Simulation summary

Task: estimate the DFT (r2SCAN) result for RuScBiO6 [#163].
Answer: average Bader charge of Bi 2.25 e, average Bader charge of Sc 2.10 e, average Bader charge of Ru 2.15 e and average Bader charge of O -1.08 e

Q: What does DFT (r2SCAN) give for Sc3YC2S2 [#156]?
A: The average Bader charge of Y is 1.83 e, the average Bader charge of Sc is 1.79 e, the average Bader charge of C is -2.19 e and the average Bader charge of S is -1.41 e.